First-principles data

Task: estimate the DFT (r2SCAN) result for monoclinic calcium scandium uranium sulfide Ca2ScUS6 (P21/c, #14).
Answer: maximum local spin magnetic moment μ_spin within a sphere 1.18 μ_B and energy of the most stable non-altermagnetic spin configuration with respect to the most stable altermagnetic one -0.9 meV per magnetic atom

Task: estimate the r2SCAN+U+rVV10 result for monoclinic MnBr2·2H2O (C2/m, #12).
Answer: maximum local spin magnetic moment μ_spin within a sphere 4.20 μ_B